{"compound": "TiSi", "system": "(010) thin film, about 9 Å thick, with carbon in place of the outermost silicon", "method": "DFT-PBE", "average distance from each atom to its closest neighbor [angstrom]": 2.139, "vertical height h between the lowest and highest atoms [angstrom]": 6.778, "substituent–host NN distance in the slab [angstrom]": 1.947}
{"compound": "ScZr₂C₃(001) surface", "space_group": "#139", "system": "slab thickness = 13.8 Å", "method": "DFT (LDA)", "average distance from each atom to its closest neighbor [angstrom]": 2.268, "film thickness (nucleus to nucleus) [angstrom]": 11.49, "shortest nearest-neighbor distance [angstrom]": 2.214}
{"compound": "stishovite (SiO₂)", "space_group": "#136", "system": "(100) slab, slab thickness = 4.2 Å", "method": "DFT-PBEsol", "average distance from each atom to its closest neighbor [angstrom]": 1.706, "film thickness (nucleus to nucleus) [angstrom]": 3.871, "shortest nearest-neighbor distance [angstrom]": 1.700}
{"compound": "Al", "system": "(0001) thin film, about 12 Å thick, with cobalt in place of the outermost aluminum", "method": "DFT-PBE", "average distance from each atom to its closest neighbor [angstrom]": 2.491, "vertical height h between the lowest and highest atoms [angstrom]": 8.204, "substituent–host NN distance in the slab [angstrom]": 2.404}
{"compound": "CsSrBr3", "space_group": "Pnma", "system": "(100) surface, 8.4 Å film", "method": "DFT-PBEsol", "average distance from each atom to its closest neighbor [angstrom]": 3.039, "film thickness (nucleus to nucleus) [angstrom]": 7.128, "shortest nearest-neighbor distance [angstrom]": 2.877}
{"compound": "anti-NiAs-type NbN(11-20) surface", "system": "slab thickness = 4.5 Å", "method": "DFT-PBE", "average distance from each atom to its closest neighbor [angstrom]": 2.038, "film thickness (nucleus to nucleus) [angstrom]": 2.931, "shortest nearest-neighbor distance [angstrom]": 2.005}
{"compound": "Ag₃Sb(100) surface", "space_group": "#59", "system": "slab thickness = 4.9 Å", "method": "DFT-PBE", "average distance from each atom to its closest neighbor [angstrom]": 2.961, "film thickness (nucleus to nucleus) [angstrom]": 2.490, "shortest nearest-neighbor distance [angstrom]": 2.936}
{"compound": "tetragonal LaOBiS₂", "system": "free-standing 2D crystal, 2L", "method": "PBE+D3(BJ)", "average distance from each atom to its closest neighbor [angstrom]": 2.515, "vertical height h between the lowest and highest atoms [angstrom]": 24.83, "average spacing between neighboring layers [angstrom]": 13.91}
{"compound": "ilmenite-type ZnSnO₃(0001) surface", "system": "slab thickness = 19.1 Å", "method": "DFT-PBE", "average distance from each atom to its closest neighbor [angstrom]": 2.030, "film thickness (nucleus to nucleus) [angstrom]": 16.97, "shortest nearest-neighbor distance [angstrom]": 1.913}
{"compound": "ScAl5N6", "space_group": "C2/m", "system": "(010) surface, 4.4 Å film", "method": "DFT-r2SCAN", "average distance from each atom to its closest neighbor [angstrom]": 2.018, "film thickness (nucleus to nucleus) [angstrom]": 2.953, "shortest nearest-neighbor distance [angstrom]": 1.982}
{"compound": "In₃P₂As(100) surface", "space_group": "#44", "system": "slab thickness = 8.3 Å", "method": "DFT (LDA)", "average distance from each atom to its closest neighbor [angstrom]": 2.521, "film thickness (nucleus to nucleus) [angstrom]": 6.940, "shortest nearest-neighbor distance [angstrom]": 2.497}
{"compound": "CsCNS(100) surface", "space_group": "#62", "system": "slab thickness = 4.0 Å", "method": "DFT-r2SCAN", "average distance from each atom to its closest neighbor [angstrom]": 1.769, "film thickness (nucleus to nucleus) [angstrom]": 3.848, "shortest nearest-neighbor distance [angstrom]": 1.185}
{"compound": "TiNbAlC(11-20) surface", "space_group": "#164", "system": "slab thickness = 6.1 Å", "method": "DFT-PBEsol", "average distance from each atom to its closest neighbor [angstrom]": 2.213, "film thickness (nucleus to nucleus) [angstrom]": 4.604, "shortest nearest-neighbor distance [angstrom]": 1.977}
{"compound": "Nb₃VC₂N₂(11-20) surface", "space_group": "#187", "system": "slab thickness = 9.1 Å", "method": "DFT-PBE", "average distance from each atom to its closest neighbor [angstrom]": 2.047, "film thickness (nucleus to nucleus) [angstrom]": 7.597, "shortest nearest-neighbor distance [angstrom]": 2.008}
{"compound": "AgP₂BiSe₆", "space_group": "#148", "system": "free-standing 2D crystal, 2L", "method": "r2SCAN+D3(BJ)", "average distance from each atom to its closest neighbor [angstrom]": 2.327, "vertical height h between the lowest and highest atoms [angstrom]": 10.30, "average spacing between neighboring layers [angstrom]": 6.736}
{"compound": "WReSe₄", "space_group": "#8", "system": "free-standing 2D crystal, 1L", "method": "PBE+D3(BJ)", "average distance from each atom to its closest neighbor [angstrom]": 2.521, "vertical height h between the lowest and highest atoms [angstrom]": 3.635, "lattice parameter along the a axis [angstrom]": 3.211, "b lattice parameter [angstrom]": 5.722}
{"compound": "Nb3Sn", "space_group": "Pm-3m", "system": "(111) surface, 7.2 Å film", "method": "DFT-PBEsol", "average distance from each atom to its closest neighbor [angstrom]": 2.864, "film thickness (nucleus to nucleus) [angstrom]": 5.455, "shortest nearest-neighbor distance [angstrom]": 2.837}
{"compound": "AlAs(110) surface", "system": "slab thickness = 10.0 Å", "method": "DFT-r2SCAN", "average distance from each atom to its closest neighbor [angstrom]": 2.439, "film thickness (nucleus to nucleus) [angstrom]": 8.452, "shortest nearest-neighbor distance [angstrom]": 2.417}
{"compound": "ordered HgS₀.₅Se₀.₅(11-20) surface", "space_group": "#156", "system": "slab thickness = 6.4 Å", "method": "DFT-PBEsol", "average distance from each atom to its closest neighbor [angstrom]": 2.518, "film thickness (nucleus to nucleus) [angstrom]": 4.659, "shortest nearest-neighbor distance [angstrom]": 2.448}
{"compound": "ordered Hf₀.₅Ti₀.₅Si₂(110) surface", "space_group": "#22", "system": "slab thickness = 8.4 Å", "method": "DFT-PBEsol", "average distance from each atom to its closest neighbor [angstrom]": 2.534, "film thickness (nucleus to nucleus) [angstrom]": 7.546, "shortest nearest-neighbor distance [angstrom]": 2.468}
{"compound": "ScGaAl2N4", "space_group": "P4mm", "system": "(110) surface, 6.4 Å film", "method": "DFT-PBE", "average distance from each atom to its closest neighbor [angstrom]": 2.021, "film thickness (nucleus to nucleus) [angstrom]": 4.503, "shortest nearest-neighbor distance [angstrom]": 1.948}
{"compound": "Nb₂CN(11-20) surface", "space_group": "#166", "system": "slab thickness = 6.3 Å", "method": "DFT-PBEsol", "average distance from each atom to its closest neighbor [angstrom]": 2.089, "film thickness (nucleus to nucleus) [angstrom]": 4.739, "shortest nearest-neighbor distance [angstrom]": 2.041}
{"compound": "CaCrO₄(110) surface", "space_group": "#141", "system": "slab thickness = 13.0 Å", "method": "DFT-PBE", "remark": "doubtful", "average distance from each atom to its closest neighbor [angstrom]": 1.774, "film thickness (nucleus to nucleus) [angstrom]": 12.30, "shortest nearest-neighbor distance [angstrom]": 1.639}
{"compound": "ordered Ta₀.₅Nb₀.₅C(11-20) surface", "space_group": "#166", "system": "slab thickness = 6.3 Å", "method": "DFT-PBE", "average distance from each atom to its closest neighbor [angstrom]": 2.133, "film thickness (nucleus to nucleus) [angstrom]": 4.740, "shortest nearest-neighbor distance [angstrom]": 2.080}
{"compound": "SrZn₂As₂(11-20) surface", "space_group": "#164", "system": "slab thickness = 6.4 Å", "method": "DFT-PBE", "average distance from each atom to its closest neighbor [angstrom]": 2.620, "film thickness (nucleus to nucleus) [angstrom]": 4.521, "shortest nearest-neighbor distance [angstrom]": 2.480}
{"compound": "Li₂GeO₃(100) surface", "space_group": "#36", "system": "slab thickness = 14.5 Å", "method": "DFT-r2SCAN", "average distance from each atom to its closest neighbor [angstrom]": 1.793, "film thickness (nucleus to nucleus) [angstrom]": 12.70, "shortest nearest-neighbor distance [angstrom]": 1.708}
{"compound": "YTiGe", "space_group": "P4/nmm", "system": "(100) surface, 4.0 Å film", "method": "DFT-PBEsol", "average distance from each atom to its closest neighbor [angstrom]": 2.684, "film thickness (nucleus to nucleus) [angstrom]": 2.109, "shortest nearest-neighbor distance [angstrom]": 2.619}
{"compound": "LiVOS(11-20) surface", "space_group": "#160", "system": "slab thickness = 5.9 Å", "method": "DFT-PBEsol", "remark": "doubtful: the cells may differ in a second way, such as a distortion that only some of them made, so their differences needn't come from the stated change", "average distance from each atom to its closest neighbor [angstrom]": 1.954, "film thickness (nucleus to nucleus) [angstrom]": 5.698, "shortest nearest-neighbor distance [angstrom]": 1.782}
{"compound": "FePdSi₄(11-20) surface", "space_group": "#166", "system": "slab thickness = 3.8 Å", "method": "DFT-PBEsol", "average distance from each atom to its closest neighbor [angstrom]": 2.314, "film thickness (nucleus to nucleus) [angstrom]": 2.100, "shortest nearest-neighbor distance [angstrom]": 2.294}
{"compound": "ottemannite Sn₂S₃(010) surface", "system": "slab thickness = 7.6 Å", "method": "DFT-PBEsol", "average distance from each atom to its closest neighbor [angstrom]": 2.447, "film thickness (nucleus to nucleus) [angstrom]": 6.918, "shortest nearest-neighbor distance [angstrom]": 2.359}
{"compound": "W₃Ag₂(010) surface", "space_group": "#69", "system": "slab thickness = 4.4 Å", "method": "DFT-PBEsol", "average distance from each atom to its closest neighbor [angstrom]": 2.624, "film thickness (nucleus to nucleus) [angstrom]": 2.429, "shortest nearest-neighbor distance [angstrom]": 2.454}
{"compound": "MoSTe", "space_group": "#8", "system": "free-standing 2D crystal, 2L", "method": "PBE+D3(BJ)", "average distance from each atom to its closest neighbor [angstrom]": 2.502, "vertical height h between the lowest and highest atoms [angstrom]": 10.50, "average spacing between neighboring layers [angstrom]": 6.680}